Relaxed structures from a DFT study of the reaction N-H* + AlMe3 → N-AlMe2* + CH4 (first ligand exchange) on aminated monoclinic HfO2(001), with 3.8 bridging NH2 and 3.8 bridging OH per nm²

They can include metastable forms, forms that only their symmetry keeps from distorting, and reference structures, such as a clean host or a free molecule. Many lattices were held, and may come from another functional. Learned potentials proposed many of the starting structures, and made any amorphous part.

A slab (1 Al, 3 C, 33 H, 32 Hf, 8 N and 64 O atoms), relaxed in r2SCAN+rVV10 with the first 40 atoms held:
141
Lattice="10.179 0 0 0 10.3684 0 0 0 27.5" pbc="T T F"
H 9.373 1.047 6
H 4.284 1.05 6.001
H 4.287 6.232 6
H 9.374 6.232 6.001
H 3.098 2.048 6.49
H 8.188 2.046 6.488
H 3.101 7.231 6.486
H 8.187 7.23 6.488
N 3.767 1.36 6.815
N 8.857 1.359 6.814
N 3.769 6.543 6.813
N 8.856 6.543 6.815
O 4.429 3.962 7.258
O 9.518 3.962 7.258
O 4.428 9.146 7.258
O 9.518 9.146 7.258
H 0.518 0.019 7.366
H 5.608 0.019 7.365
H 0.519 5.203 7.365
H 5.607 5.203 7.37
O 1.145 0.739 7.639
O 6.234 0.739 7.64
O 1.146 5.925 7.638
O 6.234 5.923 7.642
Hf 2.993 4.974 8.156
Hf 8.082 4.974 8.157
Hf 2.992 10.159 8.157
Hf 8.082 10.158 8.157
Hf 5.071 2.413 8.383
Hf 10.161 2.412 8.382
Hf 5.071 7.597 8.383
Hf 10.16 7.596 8.383
O 1.775 3.385 8.637
O 6.864 3.384 8.637
O 1.775 8.568 8.637
O 6.864 8.569 8.637
O 3.574 1.24 9.471
O 8.664 1.239 9.47
O 3.574 6.424 9.47
O 8.663 6.423 9.471
O 4.038 3.898 9.768
O 9.128 3.897 9.767
O 4.039 9.083 9.769
O 9.129 9.084 9.768
O 0.776 1.696 10.329
O 5.868 1.696 10.329
O 0.778 6.88 10.327
O 5.866 6.881 10.328
Hf 2.465 2.776 10.649
Hf 7.554 7.963 10.65
Hf 7.556 2.775 10.651
Hf 2.465 7.962 10.65
Hf 4.697 0.221 11.108
Hf 9.784 0.222 11.111
Hf 4.693 5.407 11.104
Hf 9.785 5.404 11.103
O 1.322 4.303 11.359
O 6.41 4.302 11.356
O 1.322 9.494 11.357
O 6.415 9.496 11.359
O 3.126 1.334 12.046
O 3.124 6.517 12.042
O 8.216 6.515 12.036
O 8.209 1.333 12.063
O 3.621 3.836 12.317
O 8.713 3.832 12.313
O 3.623 9.023 12.315
O 8.712 9.023 12.31
O 0.328 0.859 13.021
O 5.42 0.859 13.02
O 0.331 6.041 13.008
O 5.42 6.037 13.007
Hf 7.147 4.951 13.245
Hf 2.053 4.944 13.257
Hf 2.058 10.135 13.257
Hf 7.146 10.138 13.261
Hf 4.273 2.399 13.711
Hf 9.365 2.4 13.728
Hf 4.284 7.582 13.707
Hf 9.384 7.591 13.701
O 0.883 3.458 14.021
O 5.98 3.457 14.02
O 0.91 8.634 14.001
O 6.004 8.623 13.988
O 2.702 1.277 14.603
O 2.703 6.458 14.597
O 7.805 6.467 14.583
O 7.771 1.279 14.662
O 3.179 3.936 14.879
O 8.265 3.947 14.861
O 3.192 9.125 14.88
O 8.296 9.145 14.869
O 4.949 1.828 15.749
O 4.956 7.004 15.718
O 10.048 7.021 15.731
O 10.02 1.835 15.76
Hf 6.773 7.926 15.939
Hf 1.672 2.765 15.982
Hf 6.74 2.788 15.955
Hf 1.685 7.945 15.964
Hf 3.74 0.216 16.215
Hf 8.847 0.197 16.231
Hf 3.745 5.4 16.206
Hf 8.846 5.403 16.189
O 5.63 4.48 16.618
O 5.602 9.604 16.599
O 0.527 9.656 16.623
O 0.531 4.471 16.658
H 1.145 0.011 16.937
H 6.254 5.199 16.935
H 1.152 5.188 16.966
H 6.201 10.298 16.969
O 2.288 1.221 17.118
O 2.315 6.419 17.121
O 7.395 6.391 17.102
O 7.324 1.189 17.214
N 2.982 3.824 17.526
N 8.098 3.802 17.474
N 2.967 9.019 17.54
N 8.09 8.97 17.491
H 8.83 3.16 17.763
H 8.784 8.277 17.755
H 3.666 3.15 17.86
H 3.626 8.325 17.877
H 2.472 4.128 18.35
H 7.617 4.077 18.324
H 7.571 9.184 18.341
H 2.448 9.342 18.35
H 9.864 1.334 18.79
H 5.724 3.613 19.013
Al 7.207 1.294 19.1
H 4.821 2.155 19.403
H 5.503 9.643 19.4
C 5.801 2.646 19.518
C 9.131 1.552 19.589
H 9.374 2.57 19.923
C 6.403 10.017 19.907
H 7.028 9.147 20.144
H 9.414 0.888 20.414
H 5.868 2.867 20.593
H 6.05 0.014 20.883

A slab (1 Al, 3 C, 33 H, 32 Hf, 8 N and 64 O atoms), relaxed in r2SCAN+rVV10 with the first 40 atoms held:
141
Lattice="10.179 0 0 0 10.3684 0 0 0 27.5" pbc="T T F"
H 9.373 1.047 6
H 4.284 1.05 6.001
H 4.287 6.232 6
H 9.374 6.232 6.001
H 3.098 2.048 6.49
H 8.188 2.046 6.488
H 3.101 7.231 6.486
H 8.187 7.23 6.488
N 3.767 1.36 6.815
N 8.857 1.359 6.814
N 3.769 6.543 6.813
N 8.856 6.543 6.815
O 4.429 3.962 7.258
O 9.518 3.962 7.258
O 4.428 9.146 7.258
O 9.518 9.146 7.258
H 0.518 0.019 7.366
H 5.608 0.019 7.365
H 0.519 5.203 7.365
H 5.607 5.203 7.37
O 1.145 0.739 7.639
O 6.234 0.739 7.64
O 1.146 5.925 7.638
O 6.234 5.923 7.642
Hf 2.993 4.974 8.156
Hf 8.082 4.974 8.157
Hf 2.992 10.159 8.157
Hf 8.082 10.158 8.157
Hf 5.071 2.413 8.383
Hf 10.161 2.412 8.382
Hf 5.071 7.597 8.383
Hf 10.16 7.596 8.383
O 1.775 3.385 8.637
O 6.864 3.384 8.637
O 1.775 8.568 8.637
O 6.864 8.569 8.637
O 3.574 1.24 9.471
O 8.664 1.239 9.47
O 3.574 6.424 9.47
O 8.663 6.423 9.471
O 4.038 3.898 9.769
O 9.128 3.896 9.768
O 4.038 9.083 9.768
O 9.129 9.083 9.766
O 0.777 1.696 10.327
O 5.867 1.698 10.327
O 0.779 6.879 10.325
O 5.868 6.881 10.328
Hf 2.464 2.777 10.649
Hf 7.555 7.964 10.649
Hf 7.554 2.778 10.652
Hf 2.466 7.96 10.65
Hf 4.693 0.224 11.106
Hf 9.782 0.223 11.107
Hf 4.695 5.408 11.106
Hf 9.788 5.403 11.104
O 1.324 4.303 11.361
O 6.409 4.302 11.364
O 1.323 9.495 11.353
O 6.412 9.498 11.352
O 3.124 1.335 12.045
O 3.128 6.518 12.043
O 8.216 6.515 12.043
O 8.212 1.337 12.053
O 3.623 3.838 12.32
O 8.712 3.84 12.32
O 3.627 9.023 12.314
O 8.71 9.022 12.305
O 0.326 0.862 13.018
O 5.419 0.867 13.016
O 0.34 6.043 13.001
O 5.422 6.042 13.009
Hf 7.143 10.137 13.25
Hf 2.062 4.954 13.258
Hf 7.147 4.956 13.258
Hf 2.054 10.131 13.25
Hf 4.272 2.405 13.715
Hf 9.369 2.405 13.723
Hf 4.303 7.593 13.717
Hf 9.373 7.575 13.698
O 0.885 3.472 14.025
O 5.979 3.463 14.029
O 0.897 8.634 13.994
O 6.015 8.626 13.996
O 2.69 1.287 14.6
O 7.781 1.273 14.635
O 2.721 6.466 14.601
O 7.799 6.46 14.607
O 8.265 3.944 14.884
O 3.182 3.951 14.889
O 3.18 9.131 14.868
O 8.298 9.122 14.856
O 10.023 1.84 15.746
O 4.972 7.014 15.746
O 10.059 6.997 15.713
O 4.938 1.843 15.754
Hf 1.688 7.931 15.948
Hf 1.658 2.784 15.981
Hf 6.751 2.78 15.953
Hf 6.789 7.975 15.996
Hf 3.702 0.236 16.201
Hf 8.885 0.161 16.179
Hf 3.757 5.411 16.221
Hf 8.839 5.411 16.215
O 5.555 9.651 16.521
O 0.549 9.644 16.608
O 0.514 4.466 16.691
O 5.634 4.469 16.658
H 6.16 0.018 16.782
H 1.15 0.003 16.948
H 1.144 5.188 16.977
H 6.244 5.185 16.981
O 2.261 1.24 17.128
O 2.294 6.401 17.115
O 7.439 6.446 17.147
O 7.332 1.188 17.16
N 2.986 3.829 17.539
N 8.057 3.796 17.522
N 2.97 9.01 17.52
N 7.978 9.134 17.558
H 8.758 3.133 17.842
H 3.664 8.34 17.837
H 3.644 3.123 17.855
H 8.595 8.424 17.947
H 2.454 9.301 18.345
H 2.472 4.127 18.362
H 7.554 4.1 18.351
Al 7.541 0.199 18.725
H 10.028 1.149 18.75
H 5.631 6.733 18.862
H 3.874 6.415 19.111
H 5.066 10.078 19.328
C 9.24 0.9 19.481
C 4.863 6.426 19.575
C 5.912 0.21 19.815
H 5.098 5.425 19.939
H 5.595 1.235 20.047
H 9.084 1.816 20.067
H 9.709 0.177 20.161
H 4.855 7.126 20.41
H 6.055 10.079 20.781

A slab (1 Al, 3 C, 33 H, 32 Hf, 8 N and 64 O atoms), relaxed in r2SCAN+rVV10 with the first 40 atoms held:
141
Lattice="10.179 0 0 0 10.3684 0 0 0 27.5" pbc="T T F"
H 9.373 1.047 6
H 4.284 1.05 6.001
H 4.287 6.232 6
H 9.374 6.232 6.001
H 3.098 2.048 6.49
H 8.188 2.046 6.488
H 3.101 7.231 6.486
H 8.187 7.23 6.488
N 3.767 1.36 6.815
N 8.857 1.359 6.814
N 3.769 6.543 6.813
N 8.856 6.543 6.815
O 4.429 3.962 7.258
O 9.518 3.962 7.258
O 4.428 9.146 7.258
O 9.518 9.146 7.258
H 0.518 0.019 7.366
H 5.608 0.019 7.365
H 0.519 5.203 7.365
H 5.607 5.203 7.37
O 1.145 0.739 7.639
O 6.234 0.739 7.64
O 1.146 5.925 7.638
O 6.234 5.923 7.642
Hf 2.993 4.974 8.156
Hf 8.082 4.974 8.157
Hf 2.992 10.159 8.157
Hf 8.082 10.158 8.157
Hf 5.071 2.413 8.383
Hf 10.161 2.412 8.382
Hf 5.071 7.597 8.383
Hf 10.16 7.596 8.383
O 1.775 3.385 8.637
O 6.864 3.384 8.637
O 1.775 8.568 8.637
O 6.864 8.569 8.637
O 3.574 1.24 9.471
O 8.664 1.239 9.47
O 3.574 6.424 9.47
O 8.663 6.423 9.471
O 4.038 3.898 9.766
O 9.128 3.897 9.766
O 4.039 9.083 9.767
O 9.128 9.084 9.768
O 0.776 1.697 10.328
O 5.868 1.696 10.327
O 0.778 6.88 10.325
O 5.866 6.882 10.326
Hf 2.465 2.777 10.648
Hf 2.465 7.963 10.649
Hf 7.553 7.964 10.65
Hf 7.556 2.776 10.651
Hf 4.697 0.222 11.106
Hf 9.783 0.223 11.111
Hf 4.693 5.407 11.103
Hf 9.785 5.405 11.102
O 1.323 4.305 11.357
O 6.411 4.304 11.353
O 1.322 9.496 11.354
O 6.416 9.498 11.357
O 3.126 1.335 12.044
O 3.125 6.518 12.041
O 8.217 6.517 12.036
O 8.208 1.335 12.065
O 3.621 3.838 12.316
O 8.714 3.833 12.312
O 3.623 9.024 12.313
O 8.712 9.025 12.314
O 0.327 0.86 13.019
O 5.42 0.86 13.018
O 0.332 6.042 13.007
O 5.421 6.04 13.005
Hf 7.148 4.954 13.244
Hf 2.053 4.946 13.256
Hf 2.058 10.137 13.254
Hf 7.147 10.14 13.263
Hf 4.274 2.401 13.711
Hf 9.365 2.4 13.728
Hf 4.285 7.584 13.705
Hf 9.383 7.592 13.701
O 0.884 3.457 14.02
O 5.982 3.456 14.017
O 0.91 8.636 13.999
O 6.006 8.623 13.987
O 2.701 1.279 14.601
O 2.704 6.459 14.596
O 7.805 6.468 14.584
O 7.77 1.28 14.666
O 3.179 3.938 14.879
O 8.265 3.949 14.86
O 3.191 9.127 14.877
O 8.297 9.149 14.876
O 4.947 1.833 15.747
O 4.955 7.006 15.717
O 10.048 7.022 15.73
O 10.019 1.835 15.76
Hf 6.773 7.929 15.94
Hf 1.67 2.766 15.981
Hf 6.742 2.792 15.952
Hf 1.685 7.945 15.961
Hf 3.738 0.219 16.211
Hf 8.841 0.203 16.243
Hf 3.746 5.401 16.206
Hf 8.847 5.405 16.189
O 5.633 4.487 16.613
O 5.6 9.609 16.593
O 0.522 9.653 16.622
O 0.533 4.473 16.656
H 1.139 0.005 16.941
H 6.256 5.204 16.937
H 1.155 5.19 16.965
H 6.195 10.304 16.968
O 2.288 1.223 17.116
O 2.313 6.417 17.118
O 7.398 6.395 17.102
O 7.309 1.197 17.217
N 2.986 3.822 17.53
N 8.102 3.807 17.476
N 2.966 9.019 17.536
N 8.081 8.974 17.499
H 8.832 3.163 17.77
H 8.775 8.284 17.769
H 3.654 3.133 17.861
H 3.629 8.327 17.871
H 7.615 4.084 18.323
H 7.557 9.187 18.347
H 2.479 4.132 18.354
H 2.449 9.337 18.35
H 9.89 1.205 18.714
H 5.625 3.459 18.818
Al 7.227 1.293 19.109
H 5.49 9.644 19.34
C 9.18 1.438 19.53
C 6.006 2.796 19.603
H 9.476 2.439 19.875
C 6.358 10.035 19.888
H 5.124 2.391 20.115
H 6.981 9.171 20.152
H 9.458 0.748 20.337
H 6.489 3.459 20.336
H 5.956 0.027 20.846

A slab (1 Al, 3 C, 33 H, 32 Hf, 8 N and 64 O atoms), relaxed in r2SCAN+rVV10 with the first 40 atoms held:
141
Lattice="10.179 0 0 0 10.3684 0 0 0 27.5" pbc="T T F"
H 9.373 1.047 6
H 4.284 1.05 6.001
H 4.287 6.232 6
H 9.374 6.232 6.001
H 3.098 2.048 6.49
H 8.188 2.046 6.488
H 3.101 7.231 6.486
H 8.187 7.23 6.488
N 3.767 1.36 6.815
N 8.857 1.359 6.814
N 3.769 6.543 6.813
N 8.856 6.543 6.815
O 4.429 3.962 7.258
O 9.518 3.962 7.258
O 4.428 9.146 7.258
O 9.518 9.146 7.258
H 0.518 0.019 7.366
H 5.608 0.019 7.365
H 0.519 5.203 7.365
H 5.607 5.203 7.37
O 1.145 0.739 7.639
O 6.234 0.739 7.64
O 1.146 5.925 7.638
O 6.234 5.923 7.642
Hf 2.993 4.974 8.156
Hf 8.082 4.974 8.157
Hf 2.992 10.159 8.157
Hf 8.082 10.158 8.157
Hf 5.071 2.413 8.383
Hf 10.161 2.412 8.382
Hf 5.071 7.597 8.383
Hf 10.16 7.596 8.383
O 1.775 3.385 8.637
O 6.864 3.384 8.637
O 1.775 8.568 8.637
O 6.864 8.569 8.637
O 3.574 1.24 9.471
O 8.664 1.239 9.47
O 3.574 6.424 9.47
O 8.663 6.423 9.471
O 4.04 3.899 9.767
O 9.128 3.9 9.769
O 4.037 9.081 9.767
O 9.128 9.081 9.765
O 0.779 1.696 10.325
O 5.867 1.696 10.325
O 0.775 6.881 10.328
O 5.868 6.88 10.327
Hf 2.465 2.779 10.65
Hf 2.465 7.96 10.649
Hf 7.553 2.78 10.65
Hf 7.557 7.959 10.651
Hf 4.693 0.222 11.103
Hf 9.786 0.22 11.102
Hf 4.698 5.405 11.107
Hf 9.783 5.407 11.112
O 1.322 4.311 11.353
O 6.417 4.313 11.36
O 1.323 9.49 11.357
O 6.411 9.487 11.353
O 3.124 1.333 12.042
O 8.218 1.332 12.035
O 3.128 6.519 12.044
O 8.208 6.518 12.066
O 3.624 3.839 12.313
O 8.712 3.841 12.315
O 3.62 9.021 12.316
O 8.714 9.015 12.309
O 0.33 0.857 13.008
O 5.423 0.857 13
O 0.327 6.042 13.02
O 5.422 6.046 13.018
Hf 7.15 10.139 13.24
Hf 2.058 4.95 13.254
Hf 7.147 4.954 13.267
Hf 2.052 10.13 13.257
Hf 4.285 2.397 13.706
Hf 9.384 2.409 13.703
Hf 4.272 7.584 13.711
Hf 9.364 7.582 13.727
O 0.913 3.447 13.998
O 6.006 3.438 13.989
O 0.885 8.638 14.018
O 5.976 8.649 14.019
O 2.706 1.273 14.597
O 7.805 1.285 14.582
O 2.7 6.46 14.601
O 7.771 6.464 14.668
O 3.193 3.94 14.877
O 8.3 3.967 14.882
O 3.179 9.121 14.881
O 8.264 9.135 14.853
O 4.96 1.809 15.714
O 10.05 1.836 15.73
O 4.946 7.014 15.744
O 10.018 7.019 15.763
Hf 6.775 2.739 15.939
Hf 6.739 7.979 15.946
Hf 1.687 2.757 15.962
Hf 1.67 7.947 15.979
Hf 3.749 0.211 16.21
Hf 8.85 0.218 16.185
Hf 3.738 5.399 16.212
Hf 8.835 5.392 16.257
O 5.596 4.413 16.594
O 0.517 4.464 16.616
O 5.628 9.653 16.648
O 0.537 9.655 16.654
H 1.132 5.181 16.943
H 1.158 0.004 16.963
H 6.254 0.003 16.963
H 6.18 5.102 16.993
O 2.316 1.228 17.12
O 7.399 1.202 17.102
O 2.289 6.406 17.116
O 7.292 6.395 17.218
N 2.959 3.833 17.536
N 8.074 3.781 17.499
N 2.984 9.001 17.533
N 8.114 8.983 17.464
H 8.782 3.103 17.763
H 8.845 8.338 17.752
H 3.629 3.153 17.881
H 3.65 8.307 17.857
H 7.549 3.983 18.348
H 2.439 4.158 18.346
H 7.625 9.25 18.312
H 2.476 9.306 18.358
H 9.927 6.423 18.588
Al 7.269 6.424 19.105
H 5.652 8.534 19.095
C 9.241 6.251 19.44
H 5.04 5.194 19.487
H 6.197 3.881 19.569
C 6.078 4.953 19.762
H 9.515 5.263 19.83
C 6.341 8.048 19.799
H 9.577 6.981 20.189
H 7.002 8.841 20.175
H 5.725 7.746 20.656
H 6.109 5.059 20.856

A slab (1 Al, 3 C, 33 H, 32 Hf, 8 N and 64 O atoms), relaxed in r2SCAN+rVV10 with the first 40 atoms held:
141
Lattice="10.179 0 0 0 10.3684 0 0 0 27.5" pbc="T T F"
H 4.284 1.05 6.001
H 9.374 1.047 6
H 4.287 6.232 6
H 9.374 6.232 6.001
H 3.098 2.048 6.49
H 8.188 2.046 6.488
H 3.101 7.232 6.486
H 8.187 7.23 6.488
N 3.767 1.36 6.815
N 8.857 1.359 6.814
N 3.769 6.544 6.813
N 8.856 6.543 6.814
O 4.429 3.962 7.258
O 9.518 3.962 7.258
O 4.428 9.146 7.258
O 9.518 9.146 7.258
H 0.518 0.019 7.366
H 5.608 0.019 7.366
H 0.519 5.203 7.366
H 5.607 5.203 7.37
O 1.145 0.739 7.639
O 6.234 0.739 7.64
O 1.146 5.924 7.638
O 6.234 5.924 7.642
Hf 2.993 4.974 8.156
Hf 8.082 4.974 8.157
Hf 2.992 10.158 8.157
Hf 8.082 10.158 8.157
Hf 5.071 2.412 8.382
Hf 10.161 2.412 8.382
Hf 5.071 7.597 8.382
Hf 10.16 7.596 8.382
O 1.775 3.385 8.637
O 6.864 3.384 8.637
O 1.775 8.568 8.637
O 6.864 8.569 8.637
O 3.574 1.24 9.471
O 8.664 1.239 9.47
O 3.574 6.424 9.47
O 8.663 6.423 9.471
O 4.04 3.899 9.767
O 9.128 3.899 9.769
O 4.037 9.081 9.767
O 9.128 9.081 9.765
O 0.779 1.696 10.325
O 5.867 1.696 10.325
O 0.775 6.88 10.328
O 5.868 6.88 10.327
Hf 2.465 2.779 10.65
Hf 7.552 2.78 10.65
Hf 2.464 7.96 10.649
Hf 7.556 7.959 10.651
Hf 4.692 0.222 11.103
Hf 9.786 0.22 11.102
Hf 4.698 5.405 11.107
Hf 9.783 5.407 11.112
O 1.322 4.311 11.353
O 6.416 4.312 11.361
O 1.323 9.489 11.356
O 6.41 9.486 11.353
O 3.124 1.333 12.042
O 8.217 1.332 12.035
O 3.128 6.518 12.044
O 8.207 6.518 12.066
O 3.624 3.839 12.313
O 8.712 3.841 12.316
O 3.62 9.021 12.316
O 8.714 9.015 12.309
O 0.33 0.856 13.008
O 5.423 0.857 13
O 0.327 6.042 13.02
O 5.423 6.046 13.018
Hf 7.149 10.138 13.239
Hf 2.058 4.949 13.254
Hf 7.148 4.954 13.268
Hf 2.052 10.129 13.257
Hf 4.284 2.396 13.705
Hf 9.384 2.41 13.702
Hf 4.272 7.583 13.711
Hf 9.364 7.582 13.728
O 0.914 3.446 13.998
O 6.006 3.437 13.989
O 0.884 8.637 14.018
O 5.974 8.651 14.022
O 2.706 1.272 14.597
O 7.806 1.285 14.581
O 2.7 6.459 14.601
O 7.77 6.464 14.67
O 3.193 3.939 14.877
O 8.3 3.967 14.883
O 3.178 9.12 14.881
O 8.263 9.134 14.852
O 4.961 1.806 15.713
O 10.05 1.835 15.73
O 4.945 7.014 15.744
O 10.017 7.019 15.762
Hf 6.775 2.737 15.937
Hf 6.738 7.979 15.947
Hf 1.687 2.756 15.962
Hf 1.67 7.946 15.979
Hf 3.749 0.21 16.211
Hf 8.85 0.218 16.184
Hf 3.737 5.398 16.212
Hf 8.833 5.393 16.259
O 5.596 4.412 16.593
O 0.516 4.463 16.614
O 5.626 9.65 16.658
O 0.537 9.654 16.653
H 1.131 5.179 16.943
H 1.158 0.003 16.962
H 6.253 0.001 16.967
H 6.179 5.1 16.995
O 2.316 1.227 17.12
O 7.398 1.198 17.1
O 2.289 6.405 17.116
O 7.29 6.396 17.22
N 2.958 3.832 17.536
N 8.072 3.776 17.495
N 2.983 9 17.535
N 8.114 8.982 17.463
H 8.847 8.337 17.747
H 8.784 3.099 17.754
H 3.627 3.152 17.882
H 3.649 8.306 17.861
H 7.55 3.972 18.348
H 2.438 4.157 18.345
H 7.628 9.247 18.313
H 2.472 9.307 18.357
H 9.948 6.415 18.567
Al 7.288 6.412 19.107
H 5.692 8.531 19.18
C 9.264 6.215 19.414
H 6.157 3.885 19.525
H 5.036 5.228 19.468
C 6.067 4.955 19.742
H 9.543 5.218 19.778
C 6.414 8.042 19.85
H 9.601 6.926 20.18
H 7.096 8.83 20.196
H 5.836 7.743 20.735
H 6.095 5.036 20.838

A slab (1 Al, 2 C, 29 H, 32 Hf, 8 N and 64 O atoms), relaxed in r2SCAN+rVV10 with the first 40 atoms held:
136
Lattice="10.179 0 0 0 10.3684 0 0 0 27.5" pbc="T T F"
H 9.373 1.047 6
H 4.284 1.05 6.001
H 4.287 6.232 6
H 9.374 6.232 6.001
H 3.098 2.048 6.49
H 8.188 2.046 6.488
H 3.101 7.231 6.486
H 8.187 7.23 6.488
N 3.767 1.36 6.815
N 8.857 1.359 6.814
N 3.769 6.543 6.813
N 8.856 6.543 6.815
O 4.429 3.962 7.258
O 9.518 3.962 7.258
O 4.428 9.146 7.258
O 9.518 9.146 7.258
H 0.518 0.019 7.366
H 5.608 0.019 7.365
H 0.519 5.203 7.365
H 5.607 5.203 7.37
O 1.145 0.739 7.639
O 6.234 0.739 7.64
O 1.146 5.925 7.638
O 6.234 5.923 7.642
Hf 2.993 4.974 8.156
Hf 8.082 4.974 8.157
Hf 2.992 10.159 8.157
Hf 8.082 10.158 8.157
Hf 5.071 2.413 8.383
Hf 10.161 2.412 8.382
Hf 5.071 7.597 8.383
Hf 10.16 7.596 8.383
O 1.775 3.385 8.637
O 6.864 3.384 8.637
O 1.775 8.568 8.637
O 6.864 8.569 8.637
O 3.574 1.24 9.471
O 8.664 1.239 9.47
O 3.574 6.424 9.47
O 8.663 6.423 9.471
O 4.038 3.898 9.768
O 9.127 3.896 9.769
O 4.038 9.083 9.767
O 9.129 9.083 9.765
O 0.777 1.695 10.326
O 5.866 1.697 10.326
O 0.779 6.878 10.324
O 5.867 6.881 10.327
Hf 2.464 2.776 10.649
Hf 2.466 7.96 10.65
Hf 7.555 7.964 10.649
Hf 7.553 2.778 10.652
Hf 4.693 0.224 11.104
Hf 9.782 0.223 11.107
Hf 4.695 5.407 11.106
Hf 9.787 5.404 11.104
O 1.323 4.302 11.359
O 6.41 4.303 11.363
O 1.322 9.494 11.353
O 6.413 9.499 11.35
O 3.123 1.335 12.044
O 3.129 6.518 12.042
O 8.215 6.515 12.044
O 8.211 1.338 12.053
O 3.623 3.837 12.318
O 8.711 3.84 12.322
O 3.627 9.023 12.313
O 8.711 9.022 12.307
O 0.325 0.862 13.018
O 5.419 0.866 13.015
O 0.339 6.044 13
O 5.421 6.039 13.01
Hf 2.053 10.131 13.25
Hf 7.142 10.136 13.25
Hf 2.06 4.953 13.256
Hf 7.148 4.957 13.259
Hf 4.272 2.405 13.714
Hf 9.367 2.404 13.724
Hf 4.302 7.592 13.715
Hf 9.375 7.576 13.699
O 0.881 3.473 14.027
O 5.978 3.464 14.03
O 0.896 8.636 13.997
O 6.018 8.618 13.989
O 2.689 1.287 14.599
O 7.778 1.272 14.637
O 2.718 6.464 14.599
O 7.801 6.46 14.61
O 3.179 3.946 14.884
O 8.264 3.946 14.887
O 3.18 9.13 14.869
O 8.297 9.121 14.858
O 10.021 1.839 15.749
O 4.972 7.013 15.743
O 10.061 6.997 15.717
O 4.937 1.847 15.755
Hf 1.655 2.784 15.981
Hf 6.751 2.784 15.954
Hf 1.69 7.931 15.951
Hf 6.789 7.972 15.994
Hf 3.701 0.239 16.2
Hf 8.881 0.159 16.181
Hf 3.758 5.407 16.21
Hf 8.837 5.413 16.219
O 5.557 9.653 16.5
O 0.546 9.645 16.61
O 0.516 4.469 16.692
O 5.635 4.476 16.661
H 6.157 0.019 16.769
H 1.148 0.005 16.947
H 1.147 5.187 16.983
H 6.248 5.193 16.979
O 2.258 1.24 17.128
O 2.314 6.407 17.119
O 7.434 6.446 17.15
O 7.335 1.195 17.163
N 2.991 3.829 17.535
N 8.061 3.799 17.523
N 2.968 9.015 17.522
N 7.97 9.141 17.563
H 3.647 3.121 17.849
H 8.76 3.133 17.841
H 3.659 8.344 17.842
H 8.577 8.43 17.965
H 2.452 9.309 18.346
H 2.482 4.13 18.36
H 7.556 4.096 18.353
Al 7.491 0.197 18.729
H 9.988 1.073 18.92
H 4.909 0.162 19.128
C 9.132 0.899 19.593
C 5.814 0.189 19.751
H 8.948 1.855 20.1
H 9.512 0.214 20.362
H 5.73 1.073 20.395
H 5.744 9.686 20.413
